Simulation summary

We ran r²SCAN+rVV10 on the (100) surface of AgCoGaO3 (space group Pmn21) (6.0 Å film) and found that its density of states within about 0.2 eV of the Fermi energy is 0.140 states/eV per atom, its electron spin polarization in an energy window around E$_{F}$ is -69.16 % and its highest spin magnetic moment among all atomic sites is 2.431 μ_B.
When the (11-20) surface of IrPtAu2 (space group P-6m2) (6.9 Å film) is calculated with DFT (PBE), the density of states within about 0.2 eV of the Fermi energy is 0.962 states/eV per atom.